r2SCAN predicts that tetragonal W-Ru-Cu compound WRuCu (I4mm) (at the lattice parameters of NbRuCu) has an elastic tensor component C33 of 338.2 GPa, an elastic tensor component C44 of 101.2 GPa and a maximum local spin moment of 0.477 Bohr magnetons. r2SCAN predicts that tetragonal iridium cobalt silicide IrCoSi (P4/nmm) has an elastic tensor component C33 of 514.5 GPa, an elastic tensor component C44 of 77.42 GPa, a VRH Poisson's ratio of 0.338, a polycrystalline longitudinal sound velocity of 5.668 km s⁻¹, a transverse elastic wave velocity in the polycrystal of 2.804 km s⁻¹ and a θ_D^el of 407.1 K. PBEsol gives La4Sn3 (R-3) an elastic tensor component C33 of 52.88 GPa, an elastic tensor component C44 of 29.04 GPa, a VRH Poisson's ratio of 0.314, a polycrystalline longitudinal sound velocity of 3.288 km s⁻¹, a transverse elastic wave velocity in the polycrystal of 1.711 km s⁻¹ and a θ_D^el of 179.9 K. PBEsol predicts that trigonal Zr₃TiC₂Ge₂ (P3m1) has an elastic tensor component C33 of 268.5 GPa, an elastic tensor component C44 of 110.7 GPa, a VRH Poisson's ratio of 0.247, a polycrystalline longitudinal sound velocity of 6.537 km s⁻¹, a transverse elastic wave velocity in the polycrystal of 3.788 km s⁻¹ and a θ_D^el of 503.5 K. HSE06 predicts that rhombohedral strontium nickel fluoride SrNiF₆ (R3̄) has an elastic tensor component C33 of 48.50 GPa, an elastic tensor component C44 of 23.62 GPa, a VRH Poisson's ratio of 0.198, a polycrystalline longitudinal sound velocity of 2.961 km s⁻¹, a transverse elastic wave velocity in the polycrystal of 1.817 km s⁻¹ and a θ_D^el of 245.6 K. r2SCAN gives trigonal lanthanum lutetium copper oxide LaLuCu₂O₄ (P3̄m1) an elastic tensor component C33 of 259.0 GPa, an elastic tensor component C44 of 11.71 GPa, a VRH Poisson's ratio of 0.386, a polycrystalline longitudinal sound velocity of 4.990 km s⁻¹, a transverse elastic wave velocity in the polycrystal of 2.150 km s⁻¹ and a θ_D^el of 284.8 K. PBEsol predicts that hexagonal Ba-Rh-Cu compound BaRh₃Cu₂ (P6/mmm) has an elastic tensor component C33 of 226.5 GPa, an elastic tensor component C44 of 66.13 GPa, a VRH Poisson's ratio of 0.324, a polycrystalline longitudinal sound velocity of 4.739 km s⁻¹, a transverse elastic wave velocity in the polycrystal of 2.419 km s⁻¹ and a θ_D^el of 314.8 K. HSE06 gives tetragonal Co-Ga-Al compound Co₅GaAl₄ (P4/mmm) an elastic tensor component C33 of 373.0 GPa, an elastic tensor component C44 of 159.8 GPa, a VRH Poisson's ratio of 0.213, a polycrystalline longitudinal sound velocity of 7.529 km s⁻¹, a transverse elastic wave velocity in the polycrystal of 4.544 km s⁻¹ and a θ_D^el of 669.4 K. PBEsol predicts that Pd4Ag2AlZn (P4/mmm) has an elastic tensor component C33 of 191.3 GPa, an elastic tensor component C44 of 84.91 GPa, a VRH Poisson's ratio of 0.340, a polycrystalline longitudinal sound velocity of 4.769 km s⁻¹, a transverse elastic wave velocity in the polycrystal of 2.349 km s⁻¹ and a θ_D^el of 320.8 K. HSE06 gives hexagonal hafnium chromium phosphide HfCr₆P₄ (P6̄m2) an elastic tensor component C33 of 348.5 GPa, an elastic tensor component C44 of 126.7 GPa, a VRH Poisson's ratio of 0.371, a polycrystalline longitudinal sound velocity of 6.681 km s⁻¹, a transverse elastic wave velocity in the polycrystal of 3.025 km s⁻¹ and a θ_D^el of 443.4 K. PBEsol gives Ti4VIn3 (I4/mmm) an elastic tensor component C33 of 135.6 GPa, an elastic tensor component C44 of 71.99 GPa, a VRH Poisson's ratio of 0.344, a polycrystalline longitudinal sound velocity of 5.021 km s⁻¹, a transverse elastic wave velocity in the polycrystal of 2.448 km s⁻¹ and a θ_D^el of 315.9 K. PBEsol predicts that tetragonal cesium beryllium antimonide CsBe₄Sb₃ (P4/mmm) has an elastic tensor component C33 of 53.09 GPa, an elastic tensor component C44 of 23.35 GPa, a VRH Poisson's ratio of 0.273, a polycrystalline longitudinal sound velocity of 3.603 km s⁻¹, a transverse elastic wave velocity in the polycrystal of 2.012 km s⁻¹ and a θ_D^el of 235.7 K. r2SCAN predicts that Nb2CSb MAX phase (P63/mmc) has an elastic tensor component C33 of 285.7 GPa, an elastic tensor component C44 of 115.0 GPa, a VRH Poisson's ratio of 0.300, a polycrystalline longitudinal sound velocity of 5.880 km s⁻¹, a transverse elastic wave velocity in the polycrystal of 3.141 km s⁻¹ and a θ_D^el of 414.8 K. HSE06 predicts that rhombohedral rhodium nickel silicide Rh₄NiSi₂ (R3̄m) has an elastic tensor component C33 of 362.7 GPa, an elastic tensor component C44 of 109.7 GPa, a VRH Poisson's ratio of 0.323, a polycrystalline longitudinal sound velocity of 6.277 km s⁻¹, a transverse elastic wave velocity in the polycrystal of 3.211 km s⁻¹ and a θ_D^el of 454.5 K. PBEsol predicts that rhombohedral lutetium indium oxide LuInO₃ (R3c) (at the lattice parameters of LuBiO₃) has an elastic tensor component C33 of 139.4 GPa, an elastic tensor component C44 of 44.93 GPa, a VRH Poisson's ratio of 0.247, a polycrystalline longitudinal sound velocity of 4.451 km s⁻¹, a transverse elastic wave velocity in the polycrystal of 2.581 km s⁻¹ and a θ_D^el of 347.0 K. r2SCAN gives hexagonal Nb-Ni compound Nb₃Ni₂ (P6₃/mmc) (at the lattice parameters of Nb₃Pt₂) an elastic tensor component C33 of 118.0 GPa, an elastic tensor component C44 of 41.90 GPa, a VRH Poisson's ratio of 0.347, a polycrystalline longitudinal sound velocity of 4.157 km s⁻¹, a transverse elastic wave velocity in the polycrystal of 2.014 km s⁻¹ and a θ_D^el of 251.1 K. LDA gives Cs3ClBr2 (P-3m1) an elastic tensor component C33 of 21.31 GPa, an elastic tensor component C44 of 13.80 GPa, a VRH Poisson's ratio of 0.327, a polycrystalline longitudinal sound velocity of 2.600 km s⁻¹, a transverse elastic wave velocity in the polycrystal of 1.320 km s⁻¹ and a θ_D^el of 127.0 K. PBEsol predicts that tetragonal Sc-Pt-Ga compound Sc₂Pt₉Ga (P4/mmm) has an elastic tensor component C33 of 334.2 GPa, an elastic tensor component C44 of 118.8 GPa, a VRH Poisson's ratio of 0.317, a polycrystalline longitudinal sound velocity of 4.579 km s⁻¹, a transverse elastic wave velocity in the polycrystal of 2.372 km s⁻¹ and a θ_D^el of 319.2 K. r2SCAN gives tetragonal barium cobalt lithium nitride Ba₂CoLiN (P4/mmm) an elastic tensor component C33 of 213.3 GPa, an elastic tensor component C44 of 17.36 GPa, a VRH Poisson's ratio of 0.268, a polycrystalline longitudinal sound velocity of 4.124 km s⁻¹, a transverse elastic wave velocity in the polycrystal of 2.321 km s⁻¹ and a θ_D^el of 265.6 K. PBEsol gives rhombohedral cesium rhodium sulfide CsRhS₂ (R3m) an elastic tensor component C33 of 108.4 GPa, an elastic tensor component C44 of 31.16 GPa, a VRH Poisson's ratio of 0.278, a polycrystalline longitudinal sound velocity of 4.589 km s⁻¹, a transverse elastic wave velocity in the polycrystal of 2.544 km s⁻¹ and a θ_D^el of 302.7 K. PBEsol gives rhombohedral barium aluminum hafnium oxide BaAl₂HfO₆ (R3̄) an elastic tensor component C33 of 187.8 GPa, an elastic tensor component C44 of 25.77 GPa, a VRH Poisson's ratio of 0.292, a polycrystalline longitudinal sound velocity of 5.887 km s⁻¹, a transverse elastic wave velocity in the polycrystal of 3.191 km s⁻¹ and a θ_D^el of 438.3 K. r2SCAN predicts that tetragonal magnesium cadmium selenide MgCd₄Se₅ (I4̄) has an elastic tensor component C33 of 63.45 GPa, an elastic tensor component C44 of 23.27 GPa, a VRH Poisson's ratio of 0.361, a polycrystalline longitudinal sound velocity of 3.777 km s⁻¹, a transverse elastic wave velocity in the polycrystal of 1.760 km s⁻¹ and a θ_D^el of 193.6 K. PBEsol+D3(BJ)-ATM predicts that hexagonal Y-Pd-Al compound YPd₂Al₃ (P6/mmm) has an elastic tensor component C33 of 279.1 GPa, an elastic tensor component C44 of 78.01 GPa, a VRH Poisson's ratio of 0.258, a polycrystalline longitudinal sound velocity of 6.098 km s⁻¹, a transverse elastic wave velocity in the polycrystal of 3.483 km s⁻¹ and a θ_D^el of 450.6 K. PBEsol predicts that hexagonal Hf-Ru-Al compound Hf₂RuAl₃ (P6₃/mmc) has an elastic tensor component C33 of 285.6 GPa, an elastic tensor component C44 of 110.0 GPa, a VRH Poisson's ratio of 0.246, a polycrystalline longitudinal sound velocity of 5.532 km s⁻¹, a transverse elastic wave velocity in the polycrystal of 3.209 km s⁻¹ and a θ_D^el of 416.8 K.